DFT results

When MgCd2S3 (space group I-4m2) (+1.5% uniaxial strain along [001]) is calculated with r²SCAN, the volume is 25 Å³ per atom.

We ran r²SCAN on tetragonal TiPtAuAg (space group I4̄m2) and found that its Drude plasma energy (mean over directions) is 2.354 eV, its Drude plasma energy (in the basal plane) is 2.738 eV, its Drude plasma energy (along c) is 1.277 eV, its resistivity times mean free path, ρλ (mean over directions) is 30.05 10⁻¹⁶ Ω m², its resistivity times mean free path, ρλ (in the basal plane) is 23.23 10⁻¹⁶ Ω m² and its resistivity times mean free path, ρλ (along c) is 72.84 10⁻¹⁶ Ω m².

When orthorhombic Cs₂HgBr (space group Cmcm) is calculated with GGA-PBEsol, the shear modulus (Hill average) is 3.91 GPa, the Young's modulus (Hill average) is 10.12 GPa, the Poisson's ratio (Hill average) is 0.295, the longitudinal speed of sound in a polycrystal is 1.699 km/s, the transverse speed of sound in a polycrystal is 0.915 km/s and the elastic Debye temperature is 83.33 K.

We ran MACE-MPA-0 (machine-learned potential) on tetragonal Mg₂Zr₂Ga (space group I4/mmm) (remark: without LO-TO splitting) and found that its top optical phonon is 213 cm⁻¹.

We ran HSE06 on monoclinic Cs₃TlIn₂O₆ (space group C2/m) and found that its calculated band gap is 2.8 eV.

We ran HSE06+D3(BJ) on WMo2S5Te (space group Cm) and found that its calculated smallest direct gap is 2.028 eV and its hole mass (harmonic mean over directions) is 0.719 m_e.

When cubic Cs₂RbSbF₆ (space group Fm3̄m) is calculated with HSE06 (remark: without LO-TO splitting), the top optical phonon is 456 cm⁻¹.

When rhombohedral SrNiAuZn (space group R3m) is calculated with LDA, the calculated band gap is 0.0 eV.